With hybrid DFT (HSE06), we obtain for Mg on C's site next to Sn on C's site in C (Fd-3m) (in its lowest form at each charge) a change in formation energy at a hydrostatic volume change of -1.5% (charge 0) of 993 meV, a change in formation energy at a hydrostatic volume change of +1.5% (charge 0) of -971 meV, a change in formation energy at -2% biaxial strain in the (001) plane in the most favourable orientation (charge 0) of 2343 meV, a change in formation energy at +2% biaxial strain in the (001) plane in the most favourable orientation (charge 0) of -2264 meV, a change in formation energy at -1% strain under uniaxial stress along [110] in the most favourable orientation (charge 0) of 402 meV and a change in formation energy at +1% strain under uniaxial stress along [110] in the most favourable orientation (charge 0) of -734 meV.